crystal; symmetry; case; method; result
Sr2Pd3AsP2; Immm; neutral Pd vacancy (site 2 of 4), 32-atom cell, from the pure elements; PET-MAD-S 1.6 (machine-learned potential); defect formation enthalpy ΔH_f 1.16 eV
Ti6AlAs2; P31m; neutral Al-on-As antisite, 27-atom cell; DFT-r2SCAN; D(E) averaged from about 0.4 eV below to about 0.4 eV above E_F 0.698 states/eV per atom
LuLiTe2; R-3m; (11-20) facet, 10.5 Å thick film; mBEEF; CBM depth below vacuum 3.71 eV
Mo2As3; P21/m; (100) facet, 12.0 Å thick film; TM; D(E) averaged from about 0.2 eV below to about 0.2 eV above E_F 0.388 states/eV per atom
BiPd3; Pmma; Bi-site Si (site 2 of 2), substitution level 1/8; r²SCAN+D3(BJ); D(E) averaged from about 0.4 eV below to about 0.4 eV above E_F 0.512 states/eV per atom
AlNiRh2; Fm-3m; (110) facet, 4.2 Å thick film; DFT-r2SCAN; surface energy 2.14 J/m2
ordered Hf0.2Ti0.8C; I4/m; -; DFT-PBEsol; lowest zone-centre optic mode frequency (negative when imaginary) 217.8 cm-1
AlTi4SiC2; P-6m2; Ti-site Ta (site 1 of 2), substitution level 1/16; DFT-PBEsol; D(E) averaged from about 0.4 eV below to about 0.4 eV above E_F 0.390 states/eV per atom